rutile-type TiO2, (100) film at +3% biaxial strain, space group Pnn2, the ideal rutile cell's axes by PBEsol on r2SCAN+rVV10 geometries (remark: not checked against measurements) → mean Born effective charge Z*aa of Ti 5.90 e, mean Born effective charge Z*bb of Ti 6.46 e, site-averaged BEC of Ti along c 7.03 e, mean Born effective charge Z*aa of O -2.95 e, mean Born effective charge Z*bb of O -3.23 e, site-averaged BEC of O along c -3.51 e
reactant complex for HfCl4 + Si(OH)(OSiH3)3 → Hf(OSi(OSiH3)3)Cl3 + HCl in the gas phase, singlet; second reactant: a molecular model of a lone silanol; surface modeled: silica by PW6B95-D3(BJ)//ωB97X-D3(BJ) (remark: not checked against measurements) → H_rel (298 K, separated reactants as zero) -93.1 kJ mol⁻¹